{"formula": "InSb₃SeTe₅", "sg": "R3m, No. 160", "case": "Se(Sb)× defect (site 3 of 3), 40-atom cell, chemical potentials of the pure elements", "xc": "PET-OMAD-S (machine-learned potential)", "remark": "doubtful: it includes the strain energy of another functional's geometry", "ΔEf [eV]": 1.0}
{"formula": "Co₅PtAl₆", "sg": "Cmmm, No. 65", "case": "Al(Co)× defect (site 3 of 3), 36-atom cell, chemical potentials of the pure elements", "xc": "PET-OMat-S (machine-learned potential)", "ΔEf [eV]": 1.5}